First-principles data

DD-PBE0 predicts that substitutional Cl on the O site in amorphous In-Ga-O (In:Ga = 1:2) (Fermi level at the conduction-band minimum, relative to ½Cl$_2$ and ½O$_2$) (remark: a learned potential made the glass; not checked against measurements) has a root-mean-square deviation of the formation energy from its site average, charge +1 of 0.65 eV.
HSE06 gives an O vacancy holding one H (charge 0; as H on metal; the missing O was bonded to 1 In, 1 Ga and 2 Zn; nearest metals Ga at 1.8 Å, Zn at 1.9 Å, Zn at 2.2 Å, In at 2.4 Å and Zn at 3.4 Å) in amorphous InGaZnO$_4$ cooled from the melt at 270 K/ps (remark: not checked against measurements; a learned potential made the glass; it may ionize in a larger cell) an energy of charge state q minus the mean energy of states q−1 and q+1 (q is never stable when positive) of 0.92 eV.
r²SCAN+rVV10 gives the band of the bend of CH bonded to two C (mixed with the rock of CH3 bonded to O; the 2nd highest in wavenumber of 8 such; 2 modes per cell) at the reacting site after the step O-H* + SiPh(OMe)3 → O-SiPh(OMe)2* + MeOH on α-cristobalite SiO2(101) with 4.9 single silanols per nm² (1.6 nm² cell) (remark: the product may have lower forms) a participation of the named motion in the band of 66 %.
r²SCAN+rVV10 gives polar o-HfO$_2$ co-doped on the cation sublattice with Ca (3.12%) and Mo (3.12%) (σ = 0, Hf$_{30}$CaMoO$_{64}$ SQS (one configuration), monodomain, direction 1 = longest axis, direction 3 = +P defined from the fluorite structure) a clamped-ion piezoelectric constant e33 of 0.62 C/m², an e33 (internal-strain contribution) of -2.08 C/m² and an unrelaxed-ion elastic constant C33 of 449 GPa.
r²SCAN gives a suspended (10-10)-oriented film, 1.9 nm in thickness, of Pd$_2$Al$_3$ (P-3m1) (conduction along [0001] at 300 K, 16 layers of atoms, each face ending in aluminum) (remark: not checked against measurements) a ballistic conductance per unit width G/W of 8.20 G₀/nm, a Sharvin conductance per unit area of 0.334 ×10¹⁵ S/m², a specific ballistic conductance (G/A) divided by its bulk value of 0.769 and a fraction of bulk conductivity at the same constant scattering time of 0.692.
HSE06 gives Zn on Al's site next to a vacancy of O in alpha-Al2O3 (R-3c) (charge +2, spin 1/2, about C1 symmetry, nucleus: O with 3 Al at 1.85 to 1.99 Å and 1 Zn at 1.90 Å, 3.87 Å from the atom with the most spin, mean of 2 alike) a Fermi contact hyperfine coupling a$_{iso}$ of ¹⁷O of -24.8 MHz, an A$_{dip}$(¹⁷O) (A∥ = A$_{iso}$ + 2A_dip) of -32.0 MHz, a ¹⁷O quadrupole coupling constant of -5.50 MHz, a quadrupolar asymmetry parameter η$_Q$ of 0.54, a Voronoi spin population of the atom of 0.187 electrons and a PAW-sphere s spin population of the atom of 0.005 electrons.
r²SCAN+rVV10//rev-vdW-DF2 predicts that N$_2$H$_4$* → 2 NH$_2$* on Ir(111) with 1.9 EtCp/nm² preadsorbed (slab cell with a surface area of 1.61 nm²) (remark: the same calculation in rev-vdW-DF2 missed its lab check on clean surfaces' barriers; any barrier to entering the layer is left out) has a transition-state energy relative to the gas-phase reactant of -1.06 eV.
ωB97M-V/C-PCM//B3LYP-D4 predicts that the NH$_3$-promoted aqueous-phase hydrolysis of the Si-O linkage in the Si(OH)F$_2$-OSi(OH)$_3$ cluster representing SiO$_2$ (3 additional explicit H₂O, etchant at 1 mol L⁻¹, associative reaction path) (remark: this method missed its lab check) has an overall free-energy barrier ΔG‡ (25 °C, largest climb from the reactants or any earlier minimum) of 54.7 kJ/mol and a log10 of the pseudo-first-order Eyring rate constant per bond in s⁻¹ at 25 °C and 1 mol/L etchant of 3.2.
r²SCAN+rVV10 predicts that charge-compensated Tb-doped tetragonal Hf$_{0.5}$Zr$_{0.5}$O$_2$ (P42/nmc) with Tb on 18.8% of cation sites and vacancies on 4.69% of O sites (zero stress, one Hf$_{13}$Zr$_{13}$Tb$_6$O$_{61}$ special quasirandom structure (SQS)) (remark: this method missed its lab check; the polar phase is strongly distorted; a more distorted form of the stress-free polar phase is lower; the tetragonal cell is distorted, and is tetragonal only on average; nearer to cubic than to tetragonal) has an E − E_Pca2_1 of -79.3 meV per formula unit.
rev-vdW-DF2 with HSE06 band edges gives the $\mathrm{Bi_{P}}$ defect in In$_4$AsP$_3$ (P-43m) (chemically ordered alloy, elemental reservoirs (Δμ$_i$ = 0 for all species)) (remark: not checked against measurements) a formation energy with the Fermi level at midgap of 1.16 eV and a preferred defect charge q with the electron chemical potential at mid-gap of 0.00 e.
r²SCAN-D4/SMD//B3LYP-D4 predicts that water attack facilitated by H$_3$PO$_4$(aq) on the SiN_x model cluster Si(NH$_2$)$_3$-N(SiH$_3$)$_2$ with rupture of the Si–N bond (3 additional explicit H₂O, etchant at 1 mol L⁻¹, associative reaction path) (remark: this method missed its lab check; in ωB97M-V/SMD it lies below a neighboring minimum, so is no barrier from that side) has a Gibbs free energy of TS5 (H transfer) relative to the separated reactants at 25 °C of -60.5 kJ/mol.
r²SCAN on r²SCAN+rVV10 geometries gives an O atom (in C5H2F6O2; bonded to C, and to Si of the surface; accepting an H bond from O) of reacted hexafluoroacetylacetone (enol) (inserted into a surface Si-Si bond) on Si(100)-2×1 surface saturated with H–Si–Si–NH$_2$ dimers, all oriented the same way within a row (adsorbed at a surface density of 0.85 × 10¹⁴ per cm²) (remark: other products may be lower) an O Bader charge (ground state) of -1.39 e, a final-state Bader charge of O, including the core-hole charge of -0.83 e and a gain in QTAIM electron population of the adsorbate due to the core hole (exaggerates the charge transfer) of 0.28.
B3LYP-D4/C-PCM with no outer waters gives aqueous [TeO(H2PO4)2(OH)3]⁻ (octahedral, singlet, ligand bound by 2 phosphoryl O, protonated at phosphoryl O ×4; ligand, in any protonation state: phosphate) a highest harmonic vibrational frequency of 3728 1/cm.
r²SCAN gives the $\mathrm{Li_{Rh}}$ defect in RhAl (Pm-3m) (remark: not checked against measurements) a dissolution energy of Li with elemental bulk Li and Rh as reference states of 1.75 eV.
r²SCAN predicts that a suspended (100)-oriented film, 1.28 nm in thickness, of NiSi (Pnma) (20 atomic layers thick, terminated on each side by Si 0.87 Å above the next Ni plane before relaxation, ordered top-side H adsorption at 5.4×10¹⁴ atoms/cm², [010] transport at 300 K) (remark: not checked against measurements) has a ballistic conductance per unit width G/W of 6.87 G₀/nm, a Sharvin conductance per unit area of 0.416 ×10¹⁵ S/m², a specific ballistic conductance (G/A) divided by its bulk value of 0.734, a fraction of bulk conductivity at the same constant scattering time of 0.500 and a fraction of the adsorbate-free film's ballistic conductance along the same lattice direction of 0.806.
optB88-vdW//rev-vdW-DF2 gives the surface step Rh(chd)* → Rh(cyclo[CH$_2$CHCHCHCHCH])* + H* on the Rh(100) surface (chd: 1,3-cyclohexadiene) (remark: the same calculation in rev-vdW-DF2 missed its lab check) an E$_a$ from the adsorbed reactant of 0.83 eV.
DD-r²SCAN predicts that the $\mathrm{Zn_{Si}}$ defect in zincblende SiGe (F-43m) (alloy with ordered site occupancy, spin-only moment 2 μ_B at charge state 0, 1 μ_B at charge state -1) (remark: the spin is unsure; depends on the cell's size; such values missed their lab check) has a Franck–Condon relaxation energy in charge state 0 after a vertical transition from charge state -1 of 0.03 eV, a S$_{HR}$ in charge state 0, from the geometry of charge state -1 of 2.0, an effective phonon energy ħΩ in charge state 0, along the 0/-1 configuration coordinate of 16 meV, a Franck–Condon relaxation energy in charge state -1 after a vertical transition from charge state 0 of 0.04 eV, a S$_{HR}$ in charge state -1, from the geometry of charge state 0 of 2.2 and an effective phonon energy ħΩ in charge state -1, along the 0/-1 configuration coordinate of 18 meV.
r²SCAN predicts that an O vacancy holding two H (charge +2) in a-InGaO (In:Ga = 2:1) (remark: not checked against measurements; a learned potential made the glass; without the cell's charged background, about 0.2 eV higher per unit of positive charge; with the core hole its sign may differ; some sites include a lasting rearrangement of the glass) has a mean of 8 per-site averages of the initial-state O 1s XPS binding energy shift for non-hydroxyl oxygen within 4 Å of the defect, with respect to the same atoms in its absence of 0.15 eV, an initial-state O 1s ⟨E$_B$(with defect) − E$_B$(without defect)⟩ over the same non-OH O atoms within 4 Å of the defect (minimum of 8 sites) of 0.09 eV and an O 1s core-level shift ΔE$_B$ in the initial-state approximation, averaged over O within 4 Å of the defect excluding hydroxyl groups and referenced to those atoms without the defect (highest value among 8 sites) of 0.19 eV.
r²SCAN+rVV10 predicts that a C atom (bonded to 3 H and Al; C-Al 1.98 Å) of intact adsorbed AlMe3 on pristine monoclinic HfO$_2$(001) (adsorbed at a surface density of 0.95 × 10¹⁴ per cm²) (remark: the surface is metastable, as it has a lower form; at best metastable, as a reacted form is lower) has a smallest bond length d(C–H) of 1.09 Å, a longest C–H bond of 1.10 Å and a vertical distance above the highest heavy atom of the adsorbate-free surface of 2.0 Å.
PBEsol on HSE06 geometries predicts that the $\mathrm{Mn_{Ga}}$ defect in GaAs (charge -1, spin 5/2, about Td symmetry, nucleus: Ga with 4 As at 2.42 to 2.47 Å, 4.02 Å from the atom with the most spin, mean of 12 alike) (remark: the isotropic part lacks core polarization) has an isotropic hyperfine parameter a(⁶⁹Ga) of 17.7 MHz and a Ga-69 dipolar hyperfine constant A$_{dip}$ (A∥ = A$_{iso}$ + 2A_dip) of 0.67 MHz.
r²SCAN gives vacancy-mediated migration of Zr in HfB$_2$ (P6/mmm) (Hf-site species + V_Hf pair, chemical-potential range cut off by elemental precipitation or spontaneous vacancies, stability against other compounds not imposed) (remark: this method missed its lab check; may not be converged with the cell's size; diffusion in real samples may be far faster) an activation energy of diffusion with equilibrium vacancies, Hf-rich of 11.28 eV and an activation energy of diffusion with equilibrium vacancies, B-rich of 8.07 eV.
r²SCAN+rVV10 with spin–orbit coupling predicts that the Ni-adatom defect on free-standing monolayer GeS in the puckered phase (remark: an unsure charge correction; such values missed their lab check) has a (2-/-) thermodynamic transition level above the valence band edge of 1.97 eV, a (2-/-) thermodynamic transition level below the conduction band edge of -0.02 eV and an ε(-1/-2) − E$_{vac}$ of -3.36 eV.
ωB97M-V/C-PCM//B3LYP-D4 predicts that the aqueous cleavage of the Si-O bond of Si(OH)F2-OSiH3 (a cluster model of SiO2) by water (4 further explicit waters, in pure water, associative path) (remark: this method missed its lab check; the change with temperature is unreliable) has a log10 of the Eyring rate constant per bond (s⁻¹) in pure water at 80 °C of 3.0 and a log10 of the Eyring rate constant per bond (s⁻¹) in pure water at 160 °C of 2.9.
r²SCAN gives ZnO (P6$_3$mc) (wurtzite-type, equal biaxial tensile strain parallel to (11-20), out-of-plane lattice parameter optimized) a lowest normal-mode frequency of a small supercell at biaxial strain ε = 13% (centre-of-mass translations omitted, negative for an unstable mode) of 1.76 THz.